compound  symmetry  case  theory  result
RhPtAl2  Cmmm  -  GGA-PBEsol  electronic DOS in a window of about ±0.2 eV centered on the Fermi energy 0.329 states/eV per atom; average Fermi velocity 7.027 10⁵ m/s; arithmetic mean of the Voigt and Reuss shear moduli 67.79 GPa; VRH Young's modulus 183.4 GPa; isotropically averaged Drude plasma energy 6.382 eV; product of resistivity and electron mean free path, averaged over directions 10.83 10⁻¹⁶ Ω m²
AgNiY2  Amm2, orthorhombic  +4.5% shear strain between [001] and [100]  r²SCAN  electronic DOS in a window of about ±0.2 eV centered on the Fermi energy 0.637 states/eV per atom; average Fermi velocity 4.116 10⁵ m/s; energy relative to the unstrained structure 3.633 meV atom⁻¹; shear component of the stress tensor 1.161 GPa
GaTiZr4  P4/mmm, tetragonal  -  r2SCAN+SOC  electronic DOS in a window of about ±0.2 eV centered on the Fermi energy 1.056 states/eV per atom
CuV2Si  P4/mmm, tetragonal  -  HISS  electronic DOS in a window of about ±0.2 eV centered on the Fermi energy 0.268 states/eV per atom; arithmetic mean of the Voigt and Reuss shear moduli 67.75 GPa; VRH Young's modulus 183.0 GPa; C11 241.7 GPa; C12 229.2 GPa; C13 134.1 GPa